{"formula": "CCHCHCHCCHO adsorbed on Ir(211)", "xc": "RPBE//rev-vdW-DF2", "remark": "the same calculation in rev-vdW-DF2 missed its lab check", "energy of formation from CH4(g), H2O(g) and H2(g) [eV]": 8.05}
{"formula": "amorphous gallium zinc oxide with an atomic Ga:Zn ratio of 5:1", "case": "O atom (bonded to 3 Ga; 2.82 Å from the defect) at an O vacancy (charge +2; the missing O was bonded to 3 Ga and 1 Zn; nearest metals Ga at 1.9 Å, Zn at 2.4 Å, Ga at 2.4 Å, Ga at 2.5 Å and Ga at 3.2 Å)", "xc": "DFT (r2SCAN)", "remark": "not checked against measurements; a learned potential made the glass; without the cell's charged background, about 0.2 eV higher per unit of positive charge; with the core hole its sign may differ", "O 1s binding energy shift in the initial-state approximation, relative to the O mean in the pristine film [eV]": 0.06, "initial-state contribution to the O 1s binding energy shift, referenced to the same atom with no defect present [eV]": 0.02}
{"formula": "amorphous indium gallium oxide with an atomic In:Ga ratio of 1:2", "case": "O atom (bonded to 2 In and 1 Ga; 2.60 Å from the defect) at an O vacancy (charge +2; the missing O was bonded to 4 In; nearest metals In at 2.0 Å, In at 2.2 Å, In at 2.5 Å, Ga at 3.2 Å and In at 3.5 Å)", "xc": "LAK on r2SCAN geometries", "remark": "such values missed their lab check; a learned potential made the glass; includes a lasting rearrangement of the glass", "oxygen-17 quadrupolar coupling C_Q [MHz]": 4.25}
{"formula": "reactant complex of the gas-phase oxidative addition Rh(acac)(CO) + HCl → RhH(acac)Cl(CO)", "case": "singlet; acac: acetylacetonate", "xc": "ωB97M-V//ωB97X-D3(BJ)", "remark": "not checked against measurements", "H − H(separated reactants) at 298 K [kJ/mol]": -77.2}